oxygen vacancy with incorporated nitrogen near the interface between amorphous Al2O3 and the amorphous InGa3Zn2O8 beneath it, 0.4 Å into the a-Al2O3 from interface 2; TASK (remark: one site in one model; shallow levels aren't counted; includes a wider rearrangement of the stack); stable charge with the Fermi level at the VBM of amorphous InGa3Zn2O8 4 e; stable charge with the Fermi level at the CBM of amorphous InGa3Zn2O8 -1 e